Calculated properties

## tetragonal Co₂AuS₄ in I4₁/amd, no. 141, Mn-on-Co substitution, site fraction 1/8
MS-B86bl results
DOS near E_F (about ±0.4 eV): 0.333 states/eV per atom
spin polarisation in the vicinity of the Fermi level: 2.82 %
net spin magnetisation per cell: 2.642 Bohr magnetons
largest single-site spin moment (m_max): 2.781 Bohr magnetons

## tetragonal La₂O in P4/mmm, no. 123, neutral vacant O site, 24 atoms/cell
HSE results
DOS near E_F (about ±0.4 eV): 0.827 states/eV per atom